1. K4P3H7 (R3, rhombohedral): GW (G0W0 from r2SCAN) calculated bandgap 5.3 eV
2. TaWO5(ClO2) (P-1, triclinic): r2SCAN ε_inf 4.71
3. Y2Ni2I (Cmcm, orthorhombic): r2SCAN+rVV10 (remark: the magnetic order is undecided) net magnetic moment μ 0.0 μB/atom
4. Cd2SnSe4 (P-42m, tetragonal): a fit to the RPA's screening (on r2SCAN's bands) screening parameter 1.18 Å⁻¹
5. LaAgAl3 (I4mm, tetragonal): phonons alone in r2SCAN, at 300 K electron λ_mfp (300 K, r2SCAN) 13.4 nm
6. K2PdTe2 (Immm, orthorhombic): r2SCAN+rVV10 minimum optical vibrational frequency 49 cm⁻¹, highest optical phonon frequency for q → 0 including the nonanalytic term 204 cm⁻¹
7. CaW2B6 (Immm, orthorhombic): r2SCAN net magnetic moment μ 0.0 μB/atom
8. BiInO4 (Cmmm, orthorhombic): HSE06 calculated bandgap 0.7 eV